r2SCAN run on La2Zn7Ga [P-4m2] finished: unscreened Drude plasma frequency ħω_p = 4.55 eV, minimum unscreened plasma energy over polarizations = 3.76 eV, first (lowest) plasmon energy = 12.83 eV, plasmonic quality factor −ε1/ε2 at 633 nm = 0.22, solar absorptivity of the opaque material = 37 %, T_vis of a 10 nm film = 25 %